DFT results

## Rb3Li2I5(010) (space group Immm, orthorhombic), 6.1 Å slab
HISS results
remark: doubtful: it includes the strain energy of another functional's geometry
surface energy: 0.1 J/m^2

## Mo4InGeC2 (space group P-6m2, hexagonal), chlorine-for-carbon substitution (Cl_{C}), 1 of 8 replaced
MS2 results
density of electronic states g(E) within roughly 0.4 eV on either side of the Fermi level: 0.541 states/eV per atom

## BaTiNiAs2 (space group I-4m2), (100) surface, 8.0 Å film
r²SCAN results
vacuum work function: 3.9 eV

## MgRuIn2(010) (space group Cmcm, orthorhombic), 10.5 Å slab
r²SCAN results
surface energy: 0.8 J/m^2

## LaSc5Zn4(101) (space group P4/mmm, tetragonal), 9.8 Å slab
GGA-PBEsol results
vacuum work function: 3.6 eV

## MgZn4S4Te (space group R3m), (11-20) surface, 7.9 Å film
HISS results
calculated lowest direct bandgap: 3.309 eV

## Na2TlPS4 (space group I-42m, tetragonal), neutral sodium vacancy defect (Vac_{Na}), 32-atom supercell, elemental reference states
r²SCAN+SOC results
remark: doubtful: it includes the strain energy of another functional's geometry
energy of formation: 3.3 eV

## Hf2SeTe3 (space group Pm), sheet, 1 layer
r²SCAN+D3(BJ) results
energy of cleavage: 0.3 J/m^2

## MgZnGa2Al2O8 (space group Imm2, orthorhombic)
GW (G₀W₀@HSE06) results
calculated band gap E_g: 6.4 eV

## Mn2B (space group I4/mcm), C substituting for B, 1 in 8
PET-MAD-S 1.6 (machine-learned potential) results
ΔE_sub: 1.7 eV

## PtNi2CuAl2 (space group P4mm, tetragonal)
r²SCAN results
average volume per atom: 12 Å³/atom

## Cu2Al(001) (space group Cmcm, orthorhombic), 10.6 Å slab
WC results
density of electronic states g(E) within roughly 0.2 eV on either side of the Fermi level: 0.278 states/eV per atom